DFT results

Within r2SCAN on HSE06 geometries, the Cu_{Zn}–Mg_{Zn} center in zincite (OZn) (charge 0, spin 1/2, about C1 symmetry, nucleus: Cu with 4 O at 1.89 to 2.04 Å, part of the defect and with the most spin) is found to have a spin density integrated over the atom's Voronoi cell of 0.696 electrons.
As on Si's site next to Ti on Si's site in 4H-SiC [P63mc] (4H polytype, charge 0, spin 1/2, on the hexagonal site of Si and the quasi-cubic site of Si, about Cs symmetry, nucleus: C with 3 Si at 1.83 to 1.84 Å and 1 Ti at 2.07 Å, 2.07 Å from the atom with the most spin) was studied in r2SCAN on HSE06 geometries, where its spin density integrated over the atom's Voronoi cell equals 0.022 electrons.
Within r2SCAN on HSE06 geometries, the Zr_{Y}–V_{O} center in C-type O₃Y₂ (charge 0, spin 1/2, on the Y site with 6 O at a mean 2.28 Å, about C1 symmetry, nucleus: Y with 5 O at 2.26 to 2.32 Å, 3.75 Å from the atom with the most spin) is found to have a spin density integrated over the atom's Voronoi cell of 0.174 electrons.
Within PBEsol on HSE06 geometries, the C_{O}–Ti_{Zr} center in monoclinic O₂Zr [P2₁/c] (charge +1, spin 1/2, on the O site with 3 Zr at a mean 2.09 Å, about C1 symmetry, nucleus: Zr with 6 O at 2.04 to 2.28 Å and 1 C at 2.69 Å, 2.69 Å from the atom with the most spin) (remark: this charge is never the stable one) is found to have a spin density integrated over the atom's Voronoi cell of 0.019 electrons.
Within r2SCAN on HSE06 geometries, Hg_{Si} in zinc-blende Si₀.₅Ge₀.₅ (an ordered alloy, charge 0, spin 1, about C3v symmetry, nucleus: Si with 4 Ge at 2.37 to 2.40 Å, 4.78 Å from the atom with the most spin, mean of 3 alike) (remark: the ground state is unsure) is found to have a spin density integrated over the atom's Voronoi cell of 0.017 electrons.
The Sr_{Hf}–Ta_{Hf} center in o-HfO₂ [Pca2₁] (charge -2, spin 1/2, about C1 symmetry, nucleus: Hf with 7 O at 2.03 to 2.25 Å, 3.37 Å from the atom with the most spin) was studied in DD-PBE0 on HSE06 geometries (remark: the electron may be partly the host's own), where its spin density integrated over the atom's Voronoi cell equals 0.007 electrons.
Au on Ga's site in zinc-blende GaP [F-43m] (charge +1, spin 3/2, about Td symmetry, nucleus: Ga with 4 P at 2.36 Å, 6.67 Å from the atom with the most spin, mean of 12 alike) was studied in PBEsol on HSE06 geometries (remark: the ground state is unsure; a mean over unlike nuclei or directions; not a gapped ground state in this method), where its spin density integrated over the atom's Voronoi cell equals 0.000 electrons.
Within r2SCAN on HSE06 geometries, the Al_{Hf}–W_{Hf} center in ordered Hf₀.₅Zr₀.₅O₂ [Pc] (polar orthorhombic phase, Hf and Zr in alternate (001) planes, charge -2, spin 3/2, about C1 symmetry, nucleus: Zr with 7 O at 2.05 to 2.29 Å, 3.42 Å from the atom with the most spin) is found to have a spin density integrated over the atom's Voronoi cell of 0.017 electrons.
The Hf_{Al}–Si_{Al} center in theta-Al₂O₃ [C2/m] (charge -1, spin 1/2, on the Al site with 4 O at a mean 1.77 Å and the Al site with 6 O at a mean 1.93 Å, about Cs symmetry, nucleus: Hf with 6 O at 2.03 to 2.35 Å, part of the defect and with the most spin) was studied in r2SCAN on HSE06 geometries, where its spin density integrated over the atom's Voronoi cell equals 0.299 electrons.
The Li_{Al}–Sc_{Al} center in wurtzite AlN (charge -1, spin 1/2, about Cs symmetry, nucleus: Sc with 5 N at 2.03 to 2.78 Å, part of the defect, 2.05 Å from the atom with the most spin) was studied in PBEsol on HSE06 geometries, where its spin density integrated over the atom's Voronoi cell equals 0.004 electrons.
The Au_{Si}–Sb_{Si} center in diamond cubic Si [Fd3̄m] (charge +1, spin 1/2, about Cs symmetry, nucleus: Si with 4 Si at 2.34 to 2.36 Å, 3.75 Å from the atom with the most spin) was studied in HSE06 hybrid DFT (remark: the ground state is unsure), where its spin density integrated over the atom's Voronoi cell equals 0.027 electrons, its s-orbital spin population in the atom's PAW sphere equals 0.002 electrons, its N_p↑ − N_p↓ in the atom's PAW sphere equals 0.012 electrons and its integrated d spin density inside the atomic PAW sphere equals 0.001 electrons.
Ir_{C} in C [Fd3̄m] (charge 0, spin 1/2, about C3v symmetry, nucleus: C with 4 C at 1.54 to 1.56 Å, 3.08 Å from the atom with the most spin, mean of 3 alike) was studied in r2SCAN on HSE06 geometries, where its spin density integrated over the atom's Voronoi cell equals 0.004 electrons.